1. substitutional F on the O site in amorphous In-Zn-O (In:Zn = 5:1), at an O site originally bonded to Zn at 2.04 Å, In at 2.27 Å, In at 2.32 Å, In at 2.43 Å, In at 2.53 Å: HISS (remark: a learned potential made the glass; not checked against measurements; one site in one model) V_O filling energy per ½F2 (charge +2 vacant, +1 occupied, εF at the CBM, negative if energy is released) -4.85 eV